Calculated properties

With HSE06-D3(BJ)//r²SCAN+rVV10, we obtain for the reaction O-H* + O-Nb(NtBu)(NEt2)2* → (O)2Nb(NtBu)(NEt2)* + HNEt2 (later ligand exchange; following O-H* + Nb(NtBu)(NEt2)3 → O-Nb(NtBu)(NEt2)2* + HNEt2; the grafted Nb is bonded to one O of the surface) on amorphous SiO2 with 4.1 OH per nm² (1.45 nm² cell) (remark: one patch of a glass that a learned potential made) a calculated HOMO–LUMO gap of the thin slab before reaction (including surface states) of 5.05 eV, a highest occupied level of the slab relative to the vacuum level before the reaction of -6.06 eV, a pre-reaction slab LUMO (vs. vacuum) of -1.01 eV and a calculated thin-slab band gap including surface states at the transition state of 5.04 eV.